Calculated properties

PBEsol gives a neutral C interstitial in Pd3Ni5Ge4 (Pm, monoclinic) (24-atom cell, from the pure elements) an E_f of 2.3 eV.

r2SCAN predicts that neutral Ir on the Si site in SrIr2Si2 (I4/mmm, tetragonal) (45-atom cell, from the pure elements) has an E_f of 2.5 eV.

PBEsol gives a neutral P vacancy in GaBNP (Pmc21) (32-atom cell, from the pure elements) an E_f of 2.8 eV.

SOGGA predicts that a neutral missing Ga atom (site 1 of 3) in InGa5P6 (P2, monoclinic) (24-atom cell, from the pure elements) has an E_f of 4.1 eV.

PBEsol predicts that a neutral missing Fe atom (next to 1 Co and 11 Ni) in Fe4CoNi11 (C2/m, monoclinic) (48-atom cell, from the pure elements) has an E_f of 1.9 eV.

r2SCAN gives a neutral missing Se atom (site 9 of 9) in Ta2Sn3SSe9 (P1, triclinic) (30-atom cell, from the pure elements) (remark: doubtful: it includes the strain energy of another functional's geometry) an E_f of 1.4 eV.

HSE06+D3(BJ) predicts that a neutral Ga-on-In antisite in InGa3Se4 (Pmm2) (32-atom cell, from the pure elements) (remark: doubtful: it includes the strain energy of another functional's geometry) has an E_f of 0.0 eV.

r2SCAN+rVV10 gives neutral Pd on the Ni site (site 3 of 3) in PdNi3Se6 (R3, rhombohedral) (30-atom cell, from the pure elements) (remark: doubtful: it includes the strain energy of another functional's geometry) an E_f of 0.0 eV.

N12 predicts that neutral Ru on the Pt site (site 1 of 2) in Mo3RuIrPt (Amm2, orthorhombic) (36-atom cell, from the pure elements) (remark: doubtful: it includes the strain energy of another functional's geometry) has an E_f of 0.4 eV.

WC predicts that a neutral missing S atom (site 1 of 3) in a sheet of ordered PtS1.5Se0.5 (36-atom cell, from the pure elements) (remark: doubtful: it includes the strain energy of another functional's geometry) has an E_f of 2.1 eV.

HSE06 predicts that neutral Mg on the Ga site (site 2 of 2) in MgAg5Ga6 (C2/m, monoclinic) (36-atom cell, from the pure elements) (remark: doubtful: it includes the strain energy of another functional's geometry) has an E_f of -0.3 eV.

r2SCAN predicts that a neutral missing C atom (next to 1 Cr, 3 Hf and 2 Ti) in Hf4TiCrC4 (C2/m, monoclinic) (30-atom cell, from the pure elements) has an E_f of 2.2 eV.

PBEsol gives neutral In on the Si site in Cu2In2SiS6 (Cc, monoclinic) (44-atom cell, from the pure elements) an E_f of 2.2 eV.

r2SCAN predicts that a neutral Se vacancy (site 1 of 2) in Cu2FeSiSe4 (Fmm2) (32-atom cell, from the pure elements) has an E_f of 3.2 eV.

r2SCAN+D3(BJ)-ATM predicts that neutral Ti on the Zn site in ordered Hf0.5Ti0.5Zn (P4/mmm, tetragonal) (32-atom cell, from the pure elements) has an E_f of 0.7 eV.

HSE06 predicts that a neutral missing Se atom in MgCdSeTe (Cc, monoclinic) (32-atom cell, from the pure elements) has an E_f of 3.6 eV.

HSE06 predicts that a neutral Ag-on-Ca antisite in CaMg2LaAg4 (R-3m) (32-atom cell, from the pure elements) (remark: doubtful: it includes the strain energy of another functional's geometry) has an E_f of 0.7 eV.

SevenNet-0 (machine-learned potential) predicts that a neutral Mg vacancy in a sheet of Mg2MnI6 (36-atom cell, from the pure elements) has an E_f of 2.9 eV.

r2SCAN-L predicts that a neutral Au vacancy in TiNi4Au (F-43m) (24-atom cell, from the pure elements) (remark: doubtful: it includes the strain energy of another functional's geometry) has an E_f of 2.1 eV.

HSE06 gives a neutral missing Sr atom in Sr2MnFeO6 (P4/mmm, tetragonal) (40-atom cell, from the pure elements) (remark: doubtful: it includes the strain energy of another functional's geometry) an E_f of 10.0 eV.

r2SCAN+D4 predicts that a neutral missing N atom (site 3 of 3) in In2NAs (P1, triclinic) (24-atom cell, from the pure elements) has an E_f of 0.7 eV.

AM05 gives neutral Pt on the Si site (next to 2 Pt and 1 Si) in La3Pt2Si4 (C2/m, monoclinic) (27-atom cell, from the pure elements) (remark: doubtful: it includes the strain energy of another functional's geometry) an E_f of 0.4 eV.

r2SCAN+rVV10 predicts that a neutral missing F atom (4-fold site) in AgNi2GaF8 (Cmmm, orthorhombic) (24-atom cell, from the pure elements) (remark: doubtful: it includes the strain energy of another functional's geometry) has an E_f of 3.7 eV.

HSE06 predicts that a neutral Cu-on-Ca antisite in Ca2Pt3Cu (R-3m) (24-atom cell, from the pure elements) (remark: doubtful: it includes the strain energy of another functional's geometry) has an E_f of 1.9 eV.